Calculated properties

r²SCAN+rVV10 predicts that orthorhombic Y4IrTe3 in Cmmm has a bulk modulus of 64 GPa.

r²SCAN+rVV10 predicts that tetragonal CuIn3As2Se2 in P-4m2 has a bulk modulus of 62 GPa.

r²SCAN predicts that tetragonal MgRh2Sn2 in P4/mbm has a bulk modulus of 133 GPa.

r²SCAN gives orthorhombic BeB2C2 in Pmmn a bulk modulus of 202 GPa.